Computed values

formula & space group & system & method & mean distance to the nearest neighbour [Å] & distance between the film's outermost nuclei [Å] & shortest distance between two atoms [Å] \\
\hline
AgInBi & Immm & (001) surface, 5.9 Å film & r2SCAN & 2.957 & 4.101 & 2.910 \\